amorphous In-Ga-Zn oxide (In:Ga:Zn = 2:1:2), Ga atom (bonded to 4 O; 3.98 Å from the defect) at an O vacancy holding two H (charge +2; as one H on metal and a hydroxyl; the missing O was bonded to 2 In and 1 Zn; nearest metals In at 1.8 Å, Zn at 2.5 Å, Zn at 2.7 Å, In at 2.8 Å and Zn at 3.2 Å) by r2SCAN (remark: not checked against measurements; a learned potential made the glass; the structure isn't a minimum in HSE06; includes a lasting rearrangement of the glass; without the cell's charged background, about 0.2 eV higher per unit of positive charge; with the core hole its sign may differ) => initial-state Ga 1s binding-energy shift (relative to its element's mean in the defect-free film) 0.05 eV, initial-state Ga 1s binding-energy shift (relative to the same atom without the defect) -0.06 eV
amorphous gallium-zinc oxide (2:1 Ga:Zn), Ga atom (with a share of the trapped electrons; neighbours O at 1.85, 1.92 and 1.97 Å; nearest metal Ga at 2.37 Å; 1.68 Å from the defect) at an O vacancy (charge 0; the missing O was bonded to 3 Ga; nearest metals Ga at 1.6 Å, Ga at 1.7 Å, Zn at 3.4 Å, Zn at 3.4 Å and Ga at 3.5 Å) by r2SCAN (remark: not checked against measurements; a learned potential made the glass; includes a lasting rearrangement of the glass; with the core hole its sign may differ) => initial-state Ga 1s binding-energy shift (relative to its element's mean in the defect-free film) 0.18 eV, initial-state Ga 1s binding-energy shift (relative to the same atom without the defect) -0.16 eV
amorphous indium-gallium oxide (1:5 In:Ga), Ga atom (bonded to 4 O and 1 H; to 4 O without the defect; 1.73 Å from the defect) at an O vacancy holding one H (charge +1; as H on metal; the missing O was bonded to 1 In and 2 Ga; nearest metals Ga at 1.7 Å, Ga at 1.8 Å, In at 2.6 Å, Ga at 3.3 Å and In at 3.7 Å) by r2SCAN (remark: not checked against measurements; a learned potential made the glass; without the cell's charged background, about 0.2 eV higher per unit of positive charge; with the core hole its sign may differ) => initial-state Ga 1s binding-energy shift (relative to its element's mean in the defect-free film) 0.67 eV, initial-state Ga 1s binding-energy shift (relative to the same atom without the defect) 0.66 eV
amorphous Ga2O3, Ga atom (bonded to 4 O; 3.59 Å from the defect) at an O vacancy holding two H (charge 0; as two H on metals; the missing O was bonded to 3 Ga; nearest metals Ga at 1.7 Å, Ga at 2.1 Å, Ga at 2.9 Å, Ga at 3.2 Å and Ga at 3.5 Å) by r2SCAN (remark: not checked against measurements; a learned potential made the glass; with the core hole its sign may differ) => initial-state Ga 1s binding-energy shift (relative to its element's mean in the defect-free film) 0.42 eV, initial-state Ga 1s binding-energy shift (relative to the same atom without the defect) 0.04 eV
amorphous In-Ga-Zn oxide (In:Ga:Zn = 1:2:1), Ga atom (bonded to 5 O; 3.35 Å from the defect) at an O vacancy holding two H (charge 0; as two H on metals; the missing O was bonded to 2 In, 1 Ga and 1 Zn; nearest metals Zn at 2.1 Å, In at 2.2 Å, Ga at 2.3 Å, In at 2.4 Å and In at 3.3 Å) by r2SCAN (remark: not checked against measurements; a learned potential made the glass; with the core hole its sign may differ) => initial-state Ga 1s binding-energy shift (relative to its element's mean in the defect-free film) -0.11 eV, initial-state Ga 1s binding-energy shift (relative to the same atom without the defect) -0.16 eV
amorphous gallium-zinc oxide (5:1 Ga:Zn), Ga atom (bonded to 4 O; 2.89 Å from the defect) at an O vacancy (charge +2; the missing O was bonded to 3 Ga; nearest metals Ga at 2.0 Å, Ga at 2.1 Å, Ga at 2.7 Å, Ga at 2.9 Å and Ga at 3.3 Å) by r2SCAN (remark: not checked against measurements; a learned potential made the glass; includes a lasting rearrangement of the glass; without the cell's charged background, about 0.2 eV higher per unit of positive charge; with the core hole its sign may differ) => initial-state Ga 1s binding-energy shift (relative to its element's mean in the defect-free film) 0.02 eV, initial-state Ga 1s binding-energy shift (relative to the same atom without the defect) -0.13 eV
amorphous gallium-zinc oxide (1:1 Ga:Zn), Ga atom (bonded to 4 O; 3.62 Å from the defect) at an O vacancy (charge +2; the missing O was bonded to 2 Ga and 1 Zn; nearest metals Ga at 1.7 Å, Ga at 2.0 Å, Zn at 2.3 Å, Ga at 2.6 Å and Ga at 2.7 Å) by r2SCAN (remark: not checked against measurements; a learned potential made the glass; without the cell's charged background, about 0.2 eV higher per unit of positive charge; with the core hole its sign may differ) => initial-state Ga 1s binding-energy shift (relative to its element's mean in the defect-free film) 0.29 eV, initial-state Ga 1s binding-energy shift (relative to the same atom without the defect) 0.07 eV
non-crystalline In–Ga–Zn oxide with [In]:[Ga]:[Zn] = 1:4:1, Ga atom (bonded to 5 O; 3.43 Å from the defect) at an O vacancy (charge 0; the missing O was bonded to 1 In and 3 Ga; nearest metals Ga at 1.5 Å, Ga at 2.0 Å, Ga at 2.4 Å, In at 2.5 Å and Ga at 3.2 Å) by r2SCAN (remark: not checked against measurements; a learned potential made the glass; with the core hole its sign may differ) => initial-state Ga 1s binding-energy shift (relative to its element's mean in the defect-free film) 0.27 eV, initial-state Ga 1s binding-energy shift (relative to the same atom without the defect) 0.20 eV
amorphous In-Ga-Zn oxide (In:Ga:Zn = 2:3:1), Ga atom (bonded to 4 O; 3.42 Å from the defect) at interstitial H (charge -1; as a hydroxyl; nearest metals Ga at 2.5 Å, In at 2.6 Å, In at 2.7 Å, In at 3.0 Å and In at 3.2 Å) by r2SCAN (remark: not checked against measurements; a learned potential made the glass; it may ionize in a larger cell; metals trap two of the electrons, and in HSE06 such forms are almost never as stable as charge +1; without the cell's charged background, about 0.2 eV higher per unit of positive charge; with the core hole its sign may differ) => initial-state Ga 1s binding-energy shift (relative to its element's mean in the defect-free film) -0.36 eV, initial-state Ga 1s binding-energy shift (relative to the same atom without the defect) -0.04 eV
amorphous In-Ga-Zn oxide (In:Ga:Zn = 2:1:1), Ga atom (bonded to 4 O; 2.25 Å from the defect) at interstitial H (charge -1; as a hydroxyl; nearest metals Ga at 2.2 Å, Zn at 2.3 Å, In at 2.4 Å, In at 3.0 Å and In at 3.0 Å) by r2SCAN (remark: not checked against measurements; a learned potential made the glass; it may ionize in a larger cell; metals trap two of the electrons, and in HSE06 such forms are almost never as stable as charge +1; without the cell's charged background, about 0.2 eV higher per unit of positive charge; with the core hole its sign may differ) => initial-state Ga 1s binding-energy shift (relative to its element's mean in the defect-free film) 0.01 eV, initial-state Ga 1s binding-energy shift (relative to the same atom without the defect) 0.02 eV
amorphous In-Ga-Zn oxide (In:Ga:Zn = 3:2:1), Ga atom (bonded to 4 O; 3.73 Å from the defect) at an O vacancy (charge +2; the missing O was bonded to 1 In and 2 Ga; nearest metals Ga at 1.9 Å, Ga at 2.1 Å, In at 2.1 Å, In at 3.3 Å and Ga at 3.5 Å) by r2SCAN (remark: not checked against measurements; a learned potential made the glass; includes a lasting rearrangement of the glass; without the cell's charged background, about 0.2 eV higher per unit of positive charge; with the core hole its sign may differ) => initial-state Ga 1s binding-energy shift (relative to its element's mean in the defect-free film) 0.89 eV, initial-state Ga 1s binding-energy shift (relative to the same atom without the defect) 0.63 eV
amorphous In-Ga oxide (In:Ga = 1:1), Ga atom (bonded to 5 O; 3.61 Å from the defect) at interstitial H (charge +1; as a hydroxyl; nearest metals Ga at 2.5 Å, In at 2.7 Å, In at 2.7 Å, Ga at 2.8 Å and In at 3.1 Å) by r2SCAN (remark: not checked against measurements; a learned potential made the glass; without the cell's charged background, about 0.2 eV higher per unit of positive charge; with the core hole its sign may differ) => initial-state Ga 1s binding-energy shift (relative to its element's mean in the defect-free film) 0.58 eV, initial-state Ga 1s binding-energy shift (relative to the same atom without the defect) 0.01 eV
low-density amorphous InGaZnO4 (4.75 g/cm³), Ga atom (bonded to 4 O; 3.39 Å from the defect) at an O vacancy holding two H (charge 0; as two H on metals; the missing O was bonded to 1 In and 3 Zn; nearest metals Zn at 1.8 Å, In at 1.9 Å, Zn at 2.0 Å, Zn at 3.2 Å and Zn at 3.2 Å) by r2SCAN (remark: not checked against measurements; a learned potential made the glass; includes a lasting rearrangement of the glass; with the core hole its sign may differ) => initial-state Ga 1s binding-energy shift (relative to its element's mean in the defect-free film) 0.12 eV, initial-state Ga 1s binding-energy shift (relative to the same atom without the defect) 0.17 eV
amorphous indium-gallium oxide (1:2 In:Ga), Ga atom (bonded to 4 O; 3.34 Å from the defect) at an O vacancy (charge 0; the missing O was bonded to 2 In and 1 Ga; nearest metals Ga at 1.4 Å, In at 2.1 Å, In at 2.5 Å, Ga at 2.9 Å and Ga at 3.3 Å) by r2SCAN (remark: not checked against measurements; a learned potential made the glass; with the core hole its sign may differ) => initial-state Ga 1s binding-energy shift (relative to its element's mean in the defect-free film) -0.31 eV, initial-state Ga 1s binding-energy shift (relative to the same atom without the defect) -0.02 eV